DFT results

1. steedeite (NaMn$_{2}$H$_{2}$Si$_{3}$BO$_{11}$): r²SCAN+U shifted to the HSE06 gap n (λ = 589 nm, E at 37° to b) 1.63, refractive index n for 589 nm light polarised at 41° to the c axis 1.64, RI at 589 nm (vibration direction 31° from a) 1.65